Simulation summary

## HfAl2O5 glass, reaction Hf-O + NH3 → Hf-NH2 + H-O of one molecule with one Hf-O bond, at one 1.96 Å bond picked for a low product, with the attacked Hf bonded to 6 O, and the leaving O to 2 Hf at an angle of 139° to the bond, before the molecule comes
r²SCAN+rVV10 results
remark: a learned potential made the glass
Bader charge on the attacked Hf atom: 2.63 e
q_Bader(leaving O): -1.24 e